Calculated properties

With PBE, we obtain for VNb2TaO8 (space group P2/m) (+1% uniaxial strain along [100]) (remark: doubtful) a N(E) within ~0.4 eV of EF of 0.571 states/eV per atom, a largest atomic spin magnetic moment of 0.177 μ_B and an elastic strain energy of 0.413 meV per atom.